DFT results

* Cu2GaBS4 (I-4), +1.5% uniaxial strain along [100]: r²SCAN wavenumber of the lowest-lying optical phonon at the Brillouin zone centre (negative if imaginary) 86.29 cm^-1
* Ni3Zn3Ge (R-3m): WC (remark: doubtful) DOS within ~0.2 eV of EF 0.502 states/eV per atom
* Pb5SSeTe3 (R3m): HSE volume per atom 42.1 Å3/atom
* Rb2PdS2 (Immm), +0.5% uniaxial strain along [100]: HSE calculated band gap 2.25 eV
* nickel diselenide (P-3m1): rVV10 lattice parameter a 3.629 angstrom, cell parameter along the c axis 4.999 angstrom, mass per unit volume 6.308 g cm⁻³, mean NN distance 2.435 angstrom, mean nearest-neighbour (NN) distance of selenium for a coordination number of 3 2.435 angstrom [measured: NiSe2 (penroseite, Pa-3): density 6.7 g/cm³ (from X-ray cell)]
* YScAl2N4 (R3m), -1.6% biaxial strain in the (10-10) plane: r²SCAN volume per atom 10.4 Å3/atom
* TiTa3 (P4/mmm): N12-SX calculated band gap 0.00 eV
* GaAlPBi (P3m1), on the lattice of GaAlPSb: HSE calculated min. direct gap 0.208 eV